DFT results

HfN [P63/mmc] | PBE | electronic DOS in a window of about ±0.2 eV centered on the Fermi energy 0.264 states/eV per atom
rhombohedral TaNb3VN5 [R3m], at 2 GPa | PBEsol | electronic DOS in a window of about ±0.2 eV centered on the Fermi energy 0.524 states/eV per atom